Calculated properties

Formula & System & Method & Remark & BE(Mg 2p3/2) relative to E_vac of the surface prior to adsorption (single-line experimental calibration) [eV] \\
\hline
OH-terminated MgO(111) with a bridging OH density of 13.1 nm⁻² & surface Mg atom (bonded to 5 O; 1.1 Å below the adsorbate-free surface's top heavy atom) beside intact adsorbed SiH2Cl2, θ = 1.09 nm⁻² & HSE06 ΔSCF on r2SCAN+rVV10 geometries & its lab check passed, but had no case like this; its calibration, in a metal, may not carry over; at best metastable, as a reacted form is lower; a bond of the surface opens & 51.95 \\